compound & space group & system & method & remark & result \\
\hline
tantalum metal & Im$\bar{3}$m, no. 229 & slip by 1/2[11$\bar{1}$] on the (112) plane & RPBE on r2SCAN geometries & not checked against measurements & unstable stacking energy, atoms relaxed only perpendicular to the fault plane 810 mJ/m² \\
GaSb & F-43m & slip by 1/2[1-10] on (111), in the shuffle set, with 2×10²⁰ free electrons per cm³ & PBEsol on r2SCAN geometries & not checked against measurements & unstable SFE with both in-plane and out-of-plane relaxation 757 mJ/m² \\
aluminum nitride & P6$_3$mc, no. 186 & slip by 1/3[$\bar{1}$2$\bar{1}$0] on the (10$\bar{1}$0) plane, cut between planes with d = 1.79 Å, electron carrier density 2×10²⁰ cm⁻³ & HSE06 on r2SCAN geometries & not checked against measurements & unstable stacking energy, atoms relaxed only perpendicular to the fault plane 2729 mJ/m² \\
zirconium & P6$_3$/mmc, no. 194 & slip by 1/3[$\bar{1}$2$\bar{1}$0] on the (10$\bar{1}$0) plane, compressed by 3% perpendicular to the plane, with the work term for that constant stress included & DFT (r2SCAN) & not checked against measurements & unstable stacking energy, atoms relaxed only perpendicular to the fault plane 295 mJ/m²; u$_{max}$/u$_{slip}$ on the γ-line, with relaxation only perpendicular to the slip plane 0.36; ideal shear strength (atoms relaxed only normal to the slip plane) 4.17 GPa \\
tungsten & Im$\bar{3}$m, no. 229 & slip by 1/2[11$\bar{1}$] on the (112) plane & LDA on r2SCAN geometries & not checked against measurements & unstable stacking energy, atoms relaxed only perpendicular to the fault plane 1891 mJ/m² \\
cobalt aluminide & Pm$\bar{3}$m, no. 221 & slip by 1/2[1$\bar{1}$1] on the (110) plane, 2% in-plane biaxial tension (strain) & RPBE on r2SCAN geometries & not checked against measurements; the energy rises all the way to the end & unstable SFE with both in-plane and out-of-plane relaxation 1235 mJ/m² \\
scandium mononitride & Fm$\bar{3}$m, no. 225 & slip by 1/2[110] on the (001) plane, interlayer distance across the slip plane: 2.25 Å & LDA on r2SCAN geometries & not checked against measurements & unstable stacking energy, atoms relaxed only perpendicular to the fault plane 2691 mJ/m² \\
molybdenum phosphide & P$\bar{6}$m2, no. 187 & slip by 1/3[2$\bar{1}$$\bar{1}$0] on the (01$\bar{1}$0) plane & DFT (r2SCAN) & not checked against measurements & unstable stacking energy, atoms relaxed only perpendicular to the fault plane 2057 mJ/m²; u$_{max}$/u$_{slip}$ on the γ-line, with relaxation only perpendicular to the slip plane 0.5; ideal shear strength (atoms relaxed only normal to the slip plane) 19.36 GPa \\
Cu$_3$Au & Pm$\bar{3}$m, no. 221 & slip by 1/2[1$\bar{1}$0] on the (111) plane, interplanar spacing at the slip plane 2.19 Å, 2% biaxial compressive strain in the slip plane & DFT (r2SCAN) & not checked against measurements & unstable stacking energy, atoms relaxed only perpendicular to the fault plane 466 mJ/m²; u$_{max}$/u$_{slip}$ on the γ-line, with relaxation only perpendicular to the slip plane 0.53; ideal shear strength (atoms relaxed only normal to the slip plane) 5.39 GPa; generalized stacking fault energy (GSFE) at the end of the slip path, relaxed only normal to the fault plane 126 mJ/m² \\
osmium & P6$_3$/mmc, no. 194 & slip by 1/3[$\bar{1}$2$\bar{1}$0] on the (10$\bar{1}$0) plane, 2% in-plane biaxial tension (strain) & RPBE on r2SCAN geometries & not checked against measurements; the true top may lie between two points & unstable SFE with both in-plane and out-of-plane relaxation 1431 mJ/m² \\
indium(III) arsenide & F$\bar{4}$3m, no. 216 & slip by 1/6[11$\bar{2}$] on the (111) plane, glide set, ε$_{zz}$ = −3% with z normal to the slip plane, energies as enthalpies at the resulting constant σ$_{zz}$ & PBEsol on r2SCAN geometries & not checked against measurements & unstable stacking energy, atoms relaxed only perpendicular to the fault plane 1147 mJ/m²; generalized stacking fault energy (GSFE) at the end of the slip path, relaxed only normal to the fault plane 42.6 mJ/m² \\
beryllium & P6$_3$/mmc, no. 194 & slip by 1/3[2$\bar{1}$$\bar{1}$0] on the (0001) plane & LDA on r2SCAN geometries & not checked against measurements & unstable stacking energy, atoms relaxed only perpendicular to the fault plane 1663 mJ/m² \\
CdTe & F-43m & slip by 1/2[1-10] on (111), in the shuffle set, under 3% tensile strain along the plane's normal, counting the work against that constant stress & DFT (r2SCAN) & not checked against measurements & unstable stacking energy, atoms relaxed only perpendicular to the fault plane 495 mJ/m²; u$_{max}$/u$_{slip}$ on the γ-line, with relaxation only perpendicular to the slip plane 0.5; ideal shear strength (atoms relaxed only normal to the slip plane) 3.59 GPa \\
V & Im-3m & slip by [001] on (110) & RPBE on r2SCAN geometries & not checked against measurements & unstable stacking energy, atoms relaxed only perpendicular to the fault plane 1275 mJ/m² \\
aluminum antimonide & F$\bar{4}$3m, no. 216 & slip by 1/2[110] on the (001) plane, interlayer distance across the slip plane: 1.54 Å & HSE06 on r2SCAN geometries & not checked against measurements & unstable stacking energy, atoms relaxed only perpendicular to the fault plane 1816 mJ/m² \\
nickel disilicide & Fm$\bar{3}$m, no. 225 & [100](001) slip, interlayer gap 1.31 Å at the cut, pre-compressed by 3% along the slip-plane normal, stress held constant and its work counted & DFT (r2SCAN) & not checked against measurements & unstable SFE with both in-plane and out-of-plane relaxation 1720 mJ/m²; fraction of the full slip at which the generalized stacking fault energy peaks, also relaxed laterally 0.31 \\
rhodium aluminide & Pm$\bar{3}$m, no. 221 & [001](110) slip, compressed by 3% perpendicular to the plane, with the work term for that constant stress included & RPBE on r2SCAN geometries & not checked against measurements & unstable stacking energy, atoms relaxed only perpendicular to the fault plane 1680 mJ/m² \\
IrAl & Pm$\bar{3}$m, no. 221 & [001](110) slip & DFT (r2SCAN) & not checked against measurements & unstable stacking energy, atoms relaxed only perpendicular to the fault plane 1998 mJ/m²; u$_{max}$/u$_{slip}$ on the γ-line, with relaxation only perpendicular to the slip plane 0.5; ideal shear strength (atoms relaxed only normal to the slip plane) 21.38 GPa \\
cadmium selenide & P6$_3$mc, no. 186 & slip by 1/3[$\bar{1}$$\bar{1}$23] on the (11$\bar{2}$2) plane, interlayer distance across the slip plane: 1.39 Å & HSE06 on r2SCAN geometries & not checked against measurements & unstable stacking energy, atoms relaxed only perpendicular to the fault plane 832 mJ/m² \\
zinc telluride & F$\bar{4}$3m, no. 216 & slip by 1/6[11$\bar{2}$] on the (111) plane, slip between the narrowly spaced planes (glide set), 2×10²⁰ conduction electrons per cubic centimetre & DFT (r2SCAN) & not checked against measurements & unstable stacking energy, atoms relaxed only perpendicular to the fault plane 614 mJ/m²; u$_{max}$/u$_{slip}$ on the γ-line, with relaxation only perpendicular to the slip plane 0.5; ideal shear strength (atoms relaxed only normal to the slip plane) 8.35 GPa; generalized stacking fault energy (GSFE) at the end of the slip path, relaxed only normal to the fault plane 23.5 mJ/m² \\
germanium & Fd$\bar{3}$m, no. 227 & slip by 1/2[1$\bar{1}$0] on the (111) plane, shuffle-set slip, ε$_{zz}$ = +3% (z along the slip-plane normal), with the work term for the corresponding constant stress & DFT (r2SCAN) & not checked against measurements & unstable stacking energy, atoms relaxed only perpendicular to the fault plane 1404 mJ/m²; u$_{max}$/u$_{slip}$ on the γ-line, with relaxation only perpendicular to the slip plane 0.5; ideal shear strength (atoms relaxed only normal to the slip plane) 11.82 GPa \\
InSb & F-43m & slip by 1/2[1-10] on (111), in the shuffle set, under 3% tensile strain along the plane's normal, counting the work against that constant stress & DFT (r2SCAN) & not checked against measurements & unstable stacking energy, atoms relaxed only perpendicular to the fault plane 740 mJ/m²; u$_{max}$/u$_{slip}$ on the γ-line, with relaxation only perpendicular to the slip plane 0.5; ideal shear strength (atoms relaxed only normal to the slip plane) 5.39 GPa \\
ruthenium metal & Fm$\bar{3}$m, no. 225 & slip by 1/6[11$\bar{2}$] on the (111) plane, compressed by 3% perpendicular to the plane, with the work term for that constant stress included & LDA on r2SCAN geometries & not checked against measurements & unstable stacking energy, atoms relaxed only perpendicular to the fault plane 694 mJ/m²; generalized stacking fault energy (GSFE) at the end of the slip path, relaxed only normal to the fault plane -812 mJ/m² \\
indium(III) nitride & P6$_3$mc, no. 186 & slip by 1/3[$\bar{1}$2$\bar{1}$0] on the (10$\bar{1}$0) plane, interlayer distance across the slip plane: 2.05 Å & LDA on r2SCAN geometries & not checked against measurements & unstable stacking energy, atoms relaxed only perpendicular to the fault plane 1480 mJ/m² \\
gallium(III) arsenide & F$\bar{4}$3m, no. 216 & slip by 1/2[1$\bar{1}$0] on the (111) plane, shuffle set, 2% biaxial compressive strain in the slip plane & HSE06 on r2SCAN geometries & not checked against measurements & unstable stacking energy, atoms relaxed only perpendicular to the fault plane 1305 mJ/m² \\
platinum & Fm$\bar{3}$m, no. 225 & slip by 1/6[11$\bar{2}$] on the (111) plane, 2% in-plane biaxial tension (strain) & LDA on r2SCAN geometries & not checked against measurements & unstable stacking energy, atoms relaxed only perpendicular to the fault plane 430 mJ/m²; generalized stacking fault energy (GSFE) at the end of the slip path, relaxed only normal to the fault plane 400 mJ/m² \\
cadmium(II) sulfide & P6$_3$mc, no. 186 & slip by 1/3[$\bar{1}$2$\bar{1}$0] on the (10$\bar{1}$0) plane, slip between atomic layers 2.42 Å apart, 3% tension along the plane normal, energies as enthalpies at fixed normal stress & PBEsol on r2SCAN geometries & not checked against measurements & unstable stacking energy, atoms relaxed only perpendicular to the fault plane 566 mJ/m² \\
titanium monosilicide & Pnma, no. 62 & [001](010) slip, cut between planes with d = 1.82 Å, axes chosen so that a > c > b & DFT (r2SCAN) & not checked against measurements; this method probably overstates the magnetism & unstable stacking energy, atoms relaxed only perpendicular to the fault plane 2256 mJ/m²; u$_{max}$/u$_{slip}$ on the γ-line, with relaxation only perpendicular to the slip plane 0.31; ideal shear strength (atoms relaxed only normal to the slip plane) 22.75 GPa \\
silicon & Fd$\bar{3}$m, no. 227 & slip by 1/2[1$\bar{1}$0] on the (111) plane, cut through the narrowly spaced double layer, i.e. the glide set & DFT (r2SCAN) & not checked against measurements & unstable stacking energy, atoms relaxed only perpendicular to the fault plane 4647 mJ/m²; u$_{max}$/u$_{slip}$ on the γ-line, with relaxation only perpendicular to the slip plane 0.5; ideal shear strength (atoms relaxed only normal to the slip plane) 47.68 GPa \\
metallic rhodium & Fm$\bar{3}$m, no. 225 & slip by 1/6[11$\bar{2}$] on the (111) plane & DFT (r2SCAN) & not checked against measurements & unstable stacking energy, atoms relaxed only perpendicular to the fault plane 496 mJ/m²; u$_{max}$/u$_{slip}$ on the γ-line, with relaxation only perpendicular to the slip plane 0.56; ideal shear strength (atoms relaxed only normal to the slip plane) 9.18 GPa; generalized stacking fault energy (GSFE) at the end of the slip path, relaxed only normal to the fault plane 249 mJ/m² \\
TaC & Fm-3m & slip by 1/2[1-10] on (110), under 2% tensile biaxial strain in the plane & LDA on r2SCAN geometries & not checked against measurements & unstable stacking energy, atoms relaxed only perpendicular to the fault plane 1741 mJ/m² \\
titanium & P6$_3$/mmc, no. 194 & slip by 1/3[1$\bar{1}$00] on the (0001) plane, 2% in-plane biaxial tension (strain) & LDA on r2SCAN geometries & not checked against measurements & unstable stacking energy, atoms relaxed only perpendicular to the fault plane 422 mJ/m²; generalized stacking fault energy (GSFE) at the end of the slip path, relaxed only normal to the fault plane 356 mJ/m² \\